| formula | symmetry | system | method | remark | result |
|---|---|---|---|---|---|
| copper (110) surface, bare before adsorption, with 8.4 × 10¹⁴ Br atoms/cm² adsorbed | - | lateral cell area of 0.72 nm² | r2SCAN+rVV10 | - | number of broken back bonds in the cell 0.0 |
| Ru(0001) clean surface | - | reaction NH3 → NH2* + H* (dissociative adsorption), 1.01 nm² slab cell | r2SCAN+rVV10 | - | H-N distance at the transition state (a bond that the reaction breaks) 1.41 Å; lower bound on the transition state's imaginary frequency 1247 cm-1 |
| lone antimony adatom on suspended monolayer graphene with a subnanometre one-ring pore (six C atoms removed) whose 6 edge atoms are each capped by one fluorine atom | - | at the saddle point for penetration through the sheet | r2SCAN+rVV10 | the highest hop lies on one face, not in the crossing | distance from the sheet's mid-plane 2.22 Å; Bader charge of Sb 0.75 e; Hirshfeld moment of Sb 0.36 μB; net spin moment 1 μB; shortest Sb-F distance 2.13 Å; shortest Sb-C distance 2.27 Å |
| Ta_3 cluster on α-cristobalite SiO2(101) functionalized with F at 4.9 per nm² | - | adsorption only, no surface reaction | rev-vdW-DF2 | the same calculation in r2SCAN+rVV10 missed its lab check; rests on an intact structure that is metastable against reacting with the surface; the flat form isn't level | energy of the heaped or upright form less the flat-lying form 0.23 eV |
| amorphous SiCN:H with a hydrogen content of 39 at.% (simulation cell Si36N22C28H54) | - | reaction Si-H + H2O → Si-OH + H2 of one molecule with one Si-H bond, one typical site, r(Si–H) = 1.49 Å, CN of attacked Si = 1 H + 3 C, CN of leaving H = 1 Si | transition-state theory on r2SCAN+rVV10 | not checked against measurements; the glass is a bond-switching model; no tunnelling or back reaction | log10 of the prefactor in s⁻¹ (including the zero-point term, 25 °C) 14.2; log10 of the rate constant in s⁻¹ (once the molecule is beside the bond, 400 °C) -0.1; log10 of the rate per bond in s⁻¹ (in equilibrium with the gas at 1 bar, 400 °C) -5.0; log10 of the prefactor in s⁻¹ (including the zero-point term, 400 °C) 13.0; log10 of the rate constant in s⁻¹ (once the molecule is beside the bond, 900 °C) 5.1; log10 of the rate per bond in s⁻¹ (in equilibrium with the gas at 1 bar, 900 °C) -0.5 |
| a stack of pseudomorphic Si on Si0.75Ge0.25(001) | - | interface 1 | HSE06 hybrid DFT | this method missed its lab check | valence band offset (VBM of Si0.75Ge0.25 less that of Si) 0.16 eV |
| gaseous AlH2(NEtMe) | - | - | PBE0-D3(BJ) | - | Al-H distance (centre to ligand) 1.583 Å; Al-N distance (centre to ligand) 1.771 Å; intrinsic atomic orbital charge on the central Al 0.81 e; Bader charge on the central Al 2.27 e |
| amorphous InGaZnO4 | - | O atom (bonded to 3 In; 3.43 Å from the defect) at interstitial H (charge -1; as a hydroxyl; nearest metals Ga at 2.5 Å, In at 2.7 Å, In at 2.9 Å, In at 2.9 Å and Zn at 3.0 Å) | HSE06 on r2SCAN geometries | such values missed their lab check; a learned potential made the glass; it may ionize in a larger cell; metals trap two of the electrons, and in HSE06 such forms are almost never as stable as charge +1; includes a lasting rearrangement of the glass | quadrupole coupling C_Q of ¹⁷O 5.09 MHz |
| theta-aluminum(III) oxide | - | Vac(Al), charge 0, spin 3/2, on the Al site with 4 O at a mean 1.77 Å, about C2 symmetry, nucleus: O with 2 Al at 1.90 Å, with the most spin, mean of 2 alike | HSE06 hybrid DFT | the ground state is unsure | principal ¹⁷O hyperfine value (smallest in size) 28.7 MHz; principal ¹⁷O hyperfine value (middle in size) 29.1 MHz; principal ¹⁷O hyperfine value (largest in size) -105 MHz; core-polarization part of the isotropic ¹⁷O hyperfine coupling 37.3 MHz |
| hafnium zirconate | No. 7 | La(Zr), polar orthorhombic phase, Hf and Zr in alternate (001) planes, charge 0, spin 1/2, about C1 symmetry, nucleus: O with 1 O at 2.08 Å, 2 Hf at 2.19 to 2.34 Å and 2 Zr at 2.21 to 2.27 Å, 2.08 Å from the atom with the most spin | HSE06 hybrid DFT | a lower, rearranged state exists | principal ¹⁷O hyperfine value (smallest in size) -7.94 MHz; principal ¹⁷O hyperfine value (middle in size) -8.43 MHz; principal ¹⁷O hyperfine value (largest in size) -204 MHz; core-polarization part of the isotropic ¹⁷O hyperfine coupling 56.0 MHz |
| Al(CH3CH(CH2)CH3)2* → Al(CH3CH(CH2)CH3)* + CH3CH(CH2)CH3* on the Al/Sc-terminated Al3Sc(111) surface | - | - | optB88-vdW//rev-vdW-DF2 | the same calculation in rev-vdW-DF2 missed its lab check | activation barrier from the adsorbed reactant 0.83 eV |
| elementary step C2H5* + O* → C2H4* + OH* on Co(0001) | - | - | harmonic transition-state theory on r2SCAN+rVV10//rev-vdW-DF2 | the same calculation in rev-vdW-DF2 missed its lab check on barriers | log10 of the forward rate constant in s⁻¹ (200 °C, per site at unit coverages) 4.4; log10 of the forward rate constant in s⁻¹ (300 °C, per site at unit coverages) 5.9; log10 of the forward rate constant in s⁻¹ (400 °C, per site at unit coverages) 7.0; log10 of the backward rate constant in s⁻¹ (300 °C, per site at unit coverages) 4.6 |
| TS2 structure on the Hf–O cleavage pathway of Hf(OH)2F-OHf(OH)3 (a molecular model of HfO2) reacting with H3PO4 in water | - | 3 further explicit waters, etchant at 1 mol/L, a path on which the metal first binds the new group; at this point: H transfer | B3LYP-D4/C-PCM | - | Hf-O distance (bond to the leaving group) 2.327 Å; magnitude of the imaginary frequency 620 cm-1 |
| amorphous Si42C10O64 cell representing H-free SiOC with 9 at.% C | - | one Kr atom | r2SCAN on r2SCAN+rVV10 geometries | not checked against measurements; the glass is a bond-switching model | barrier to permeation (highest point of the easiest path through the glass, relative to the free gas, median over 5 cells) 1.63 eV; barrier to diffusion (highest point of the easiest path through the glass, relative to the lowest site, median over 5 cells) 1.73 eV |
| the 180° domain wall on (10-10) in wurtzite CdS | - | the zigzag inversion boundary IDB* | HSE06 on r2SCAN+rVV10 geometries | not checked against measurements | wall energy 94 mJ/m²; barrier for the whole wall to move one step 172.3 mJ/m² |
| Al3Ir | No. 194 | hop of a host Al atom into an adjacent Al vacancy, 2.76 Å hop from the Al 4f site to a symmetry-equivalent site, Δr = (0.33, 0.67, -0.16) in fractional coordinates | PBEsol + a wind-force scattering model | the same calculation in r2SCAN missed its lab check; the lattice has imaginary phonons in one or more functionals; the scattering model may not suit this case; its sign is often wrong in transition metals | electron-wind coefficient K, the wind's effective charge times the resistivity (negative if pushed along the electron flow) (current along the jump) 150 μΩ cm |
| the third intermediate in the aqueous cleavage of the Ge-Si bond of Ge(SiH3)F2-SiH3 (a cluster model of SiGe) by HF2⁻ | - | 3 further explicit waters, etchant at 1 mol/L, associative path; at this point: adduct | ωB97M-V/SMD//B3LYP-D4 | - | Ge-Si Wiberg bond order (bond to the leaving group) 0.87; intrinsic atomic orbital charge on the central Ge 1.09 e; intrinsic atomic orbital charge on the leaving Si 0.32 e |
| perovskite SrTiO3 with 1 Zn_Ti and 2 Nb_Ti substitutions in 8 formula units | - | lowest-energy config. found, stress σ = 0, s.g. P1 | r2SCAN+rVV10 | not checked against measurements; functionals give different space groups | effective coordination number of Zn 6; largest displacement of Zn from its ideal site 0.02 Å; mean bond length of Nb 1.973 Å; shortest bond of Nb 1.919 Å; effective coordination number of Nb 5.9; largest displacement of Nb from its ideal site 0.03 Å |
| Ni(111) with adsorbed CF2 and no other surface species or termination layer | - | undissociated, 1.20 molecules/nm² | vdW-DF2 | the same calculation in r2SCAN+rVV10 missed its lab check | adsorption energy (negative if bound) -1.89 eV |
| amorphous In-Ga-Zn oxide (In:Ga:Zn = 4:2:3) | - | O atom (of a hydroxyl; neighbours Zn at 2.01 Å (which has 4 O), Zn at 2.26 Å (5 O), In at 2.32 Å (6 O); H at 0.970 Å; 0.97 Å from the defect) at interstitial H (charge -1; as a hydroxyl; nearest metals Zn at 2.3 Å, Zn at 2.5 Å, Zn at 2.7 Å, In at 2.7 Å and In at 2.8 Å) | r2SCAN meta-GGA | not checked against measurements; a learned potential made the glass; it may ionize in a larger cell; metals trap two of the electrons, and in HSE06 such forms are almost never as stable as charge +1; without the cell's charged background, about 0.2 eV higher per unit of positive charge; with the core hole its sign may differ | initial-state O 1s binding-energy shift (relative to its element's mean in the defect-free film) 1.10 eV; initial-state O 1s binding-energy shift (relative to the same atom without the defect) 1.68 eV |
| reaction of GeH3-OH with HCl in water that breaks the Ge-O bond | - | associative mechanism, 3 additional explicit waters, preformed etchant complex at 1 mol/L | ωB97M-V/C-PCM//B3LYP-D4 | this method missed its lab check | Gibbs energy barrier at 25 °C (largest rise from the reactants or any minimum reached first) 22.7 kJ/mol; log10 of the Eyring rate per bond in s⁻¹ (25 °C, 1 mol/L of preassociated etchant) 8.8 |
| gas-phase oxidative addition Ru(Me-amd)2(CO) + H2O → RuH(Me-amd)2(OH)(CO) | - | Me-amd: N,N'-dimethylacetamidinate | ωB97M-V//ωB97X-D3(BJ) | - | Eckart tunneling factor at the highest transition state (100 °C) 1.2; Eckart tunneling factor at the highest transition state (200 °C) 1.1; Eckart tunneling factor at the highest transition state (300 °C) 1.1; Eckart tunneling factor at the highest transition state (400 °C) 1.1 |
| interstitial-type O defect near the boundary of non-crystalline Al2O3 on non-crystalline InGa3Zn2O8 | - | 1.2 Å into the amorphous Al2O3 from interface 2, bonded to 1 Ga + 1 O + 1 Zn at charge +2, bonded to 2 Al + 1 Zn at charge -2 | r2SCAN meta-GGA | one site in one model; not converged with the cell's size; its depth differs with its charge; the same calculation in HSE06 missed its lab check | effective correlation energy U (charge 0) 1.76 eV |
| gaseous Co(C2Me2)(CO) | - | name: (2-butyne)(carbonyl)cobalt | ωB97M-V//ωB97X-D3(BJ) | not checked against measurements; a ground state's spin is unsure | adiabatic electron affinity 0.64 eV |